DFT results

| Crystal | Space group | Theory | Average hole effective mass [m₀] |
|---|---|---|---|
| Sr2GaNbO6 (strontium gallium niobium oxide) | R-3, No. 148 | r2SCAN+rVV10, averaged at 300 K | 2.07 |
| LaMgAsI2 | P2/m | r2SCAN+rVV10, averaged at 300 K | 0.92 |
| CrSBr | Pmmn, No. 59 | r2SCAN, averaged at 300 K | 1.10 |
| AlPS4 | P222, No. 16 | r2SCAN, averaged at 300 K | 1.92 |